{"formula": "Hf3ZrN", "sg": "Pm-3m", "xc": "HSE06", "polycrystalline Poisson's ratio ν (Hill average)": 0.264, "longitudinal wave velocity of the polycrystalline aggregate [km/s]": 4.689, "aggregate shear-wave velocity VS [km/s]": 2.657, "ΘD (elastic) [K]": 332.9}
{"formula": "ScGaAl4N6", "sg": "P3m1", "case": "P substituting for N (site 2 of 6), 1 in 24", "xc": "PBEsol", "ΔE_sub [eV]": 4.11}